Compound & System & Theory & Remark & Core-level Si 2p3/2 binding energy (from the vacuum level of the adsorbate-free surface, calibrated to one measured line) [eV] & Core-level Si 2p3/2 binding-energy shift (relative to the substrate's own line) [eV] & Initial-state part of the Si 2p3/2 shift (relative to the substrate's own line) [eV] & Final-state (screening) part of the Si 2p3/2 shift (relative to the substrate's own line) [eV] \\
\hline
Si(100)-(2×1), with one Cl on each dimer atom & surface Si atom (bonded to 3 Si, and to C of the adsorbate; 1.9 Å below the adsorbate-free surface's top heavy atom) beside reacted AlMe3 (split into C2H6AlCl (with Cl from the slab, with no bond to the surface) and CH3 (on Si)), coverage 0.85 per nm² & r2SCAN ΔSCF on r2SCAN+rVV10 geometries & its lab check passed, but had no case like this; other products may be lower & 105.13 & 0.21 & -0.01 & 0.22 \\